{"compound": "Rb2MnF5", "space_group": "P4/mmm", "system": "element: Mn", "method": "r2SCAN+U+V", "average Hubbard interaction ⟨U⟩ by the linear-response (LR) method at the r2SCAN level [eV]": 4.70, "average metal–ligand intersite Hubbard V from linear response (r2SCAN) [eV]": 1.43}
{"compound": "Cs2KFeF6 double perovskite", "system": "element: Fe", "method": "r2SCAN+U+V", "average Hubbard interaction ⟨U⟩ by the linear-response (LR) method at the r2SCAN level [eV]": 4.05, "average metal–ligand intersite Hubbard V from linear response (r2SCAN) [eV]": 1.86}
{"compound": "CrClF2", "space_group": "P4_2/mnm", "system": "element: Cr", "method": "r2SCAN+U+V", "average Hubbard interaction ⟨U⟩ by the linear-response (LR) method at the r2SCAN level [eV]": 5.09, "average metal–ligand intersite Hubbard V from linear response (r2SCAN) [eV]": 0.63}
{"compound": "KCrF3", "space_group": "I4/mcm", "system": "element: Cr", "method": "r2SCAN+U+V", "average Hubbard interaction ⟨U⟩ by the linear-response (LR) method at the r2SCAN level [eV]": 6.30, "average metal–ligand intersite Hubbard V from linear response (r2SCAN) [eV]": 1.56}
{"compound": "KNiCrF6", "space_group": "F-43m", "system": "element: Ni", "method": "r2SCAN+U+V", "average Hubbard interaction ⟨U⟩ by the linear-response (LR) method at the r2SCAN level [eV]": 7.24, "average metal–ligand intersite Hubbard V from linear response (r2SCAN) [eV]": 1.32}
{"compound": "RbCuCoF6", "space_group": "Cc", "system": "element: Co", "method": "r2SCAN+U+V", "average Hubbard interaction ⟨U⟩ by the linear-response (LR) method at the r2SCAN level [eV]": 4.83, "average metal–ligand intersite Hubbard V from linear response (r2SCAN) [eV]": 0.99}
{"compound": "Mn2OCl2", "space_group": "Fddd", "system": "element: Mn", "method": "r2SCAN+U+V", "average Hubbard interaction ⟨U⟩ by the linear-response (LR) method at the r2SCAN level [eV]": 5.03, "average metal–ligand intersite Hubbard V from linear response (r2SCAN) [eV]": 0.27}
{"compound": "CuMnF4", "space_group": "I4/mcm", "system": "element: Cu", "method": "r2SCAN+U+V", "average Hubbard interaction ⟨U⟩ by the linear-response (LR) method at the r2SCAN level [eV]": 6.18, "average metal–ligand intersite Hubbard V from linear response (r2SCAN) [eV]": 1.23}
{"compound": "rutile-type palladium(II) fluoride", "system": "element: Pd", "method": "r2SCAN+U+V", "average Hubbard interaction ⟨U⟩ by the linear-response (LR) method at the r2SCAN level [eV]": 4.75, "average metal–ligand intersite Hubbard V from linear response (r2SCAN) [eV]": 1.09}
{"compound": "MgCoF6", "space_group": "R-3", "system": "element: Co", "method": "r2SCAN+U+V", "average Hubbard interaction ⟨U⟩ by the linear-response (LR) method at the r2SCAN level [eV]": 5.72, "average metal–ligand intersite Hubbard V from linear response (r2SCAN) [eV]": 0.92}
{"compound": "iron(III) tantalate (FeTaO4)", "space_group": "I4_1md", "system": "element: Fe", "method": "r2SCAN+U+V", "average Hubbard interaction ⟨U⟩ by the linear-response (LR) method at the r2SCAN level [eV]": 5.65, "average metal–ligand intersite Hubbard V from linear response (r2SCAN) [eV]": 1.19}
{"compound": "ferric oxychloride (FeOCl)", "space_group": "Pmmn", "system": "element: Fe", "method": "r2SCAN+U+V", "average Hubbard interaction ⟨U⟩ by the linear-response (LR) method at the r2SCAN level [eV]": 4.77, "average metal–ligand intersite Hubbard V from linear response (r2SCAN) [eV]": 0.58}
{"compound": "CuCrF6", "space_group": "R-3", "system": "element: Cu", "method": "r2SCAN+U+V", "average Hubbard interaction ⟨U⟩ by the linear-response (LR) method at the r2SCAN level [eV]": 5.95, "average metal–ligand intersite Hubbard V from linear response (r2SCAN) [eV]": 0.91}
{"compound": "Al2Cr2S5", "space_group": "P1", "system": "element: Cr", "method": "r2SCAN+U+V", "average Hubbard interaction ⟨U⟩ by the linear-response (LR) method at the r2SCAN level [eV]": 6.32, "average metal–ligand intersite Hubbard V from linear response (r2SCAN) [eV]": 0.57}
{"compound": "cesium manganese iodide (CsMnI3)", "space_group": "P6_3/mmc", "method": "r2SCAN+U+V", "average Hubbard interaction ⟨U⟩ by the linear-response (LR) method at the r2SCAN level [eV]": 3.44, "average metal–ligand intersite Hubbard V from linear response (r2SCAN) [eV]": -0.36}
{"compound": "Li3Fe3SbO8", "space_group": "C2/m", "method": "r2SCAN+U+V", "average Hubbard interaction ⟨U⟩ by the linear-response (LR) method at the r2SCAN level [eV]": 5.29, "average metal–ligand intersite Hubbard V from linear response (r2SCAN) [eV]": 0.71}
{"compound": "goethite (iron(III) oxide-hydroxide)", "method": "r2SCAN+U+V", "average Hubbard interaction ⟨U⟩ by the linear-response (LR) method at the r2SCAN level [eV]": 5.22, "average metal–ligand intersite Hubbard V from linear response (r2SCAN) [eV]": 0.91}
{"compound": "Mn2FeCl6", "space_group": "Pnnm", "system": "element: Mn", "method": "r2SCAN+U+V", "average Hubbard interaction ⟨U⟩ by the linear-response (LR) method at the r2SCAN level [eV]": 4.67, "average metal–ligand intersite Hubbard V from linear response (r2SCAN) [eV]": 0.15}